First-principles data

Calculations on amorphous Pb50Ti26La14W10 oxide with r²SCAN+rVV10 (remark: a learned potential made the glass) yield a density of 6.959 g/cm³, a Young's modulus of 43.9 GPa, a mean coordination of the cations of 5.29, a mean bond length of 2.261 Å and a formation energy of -2.43 eV/atom.